DFT results

We ran DFT (r2SCAN) on Ir₂MoAl [P4/mmm, #123] and found that its abs(CQ) for Al is 1.19 MHz and its highest Al NQR frequency is 0.356 MHz.
We ran DFT (r2SCAN) on MnPdPtGa [I-4m2, #119] and found that its abs(CQ) for Pd is 45.7 MHz, its highest Pd NQR frequency is 13.5 MHz, its Ga-site Vzz is 0.30 ×10²¹ V/m², its EFG asymmetry (Ga) is 0.00, its abs(CQ) for Ga is 1.22 MHz and its highest Ga NQR frequency is 0.610 MHz.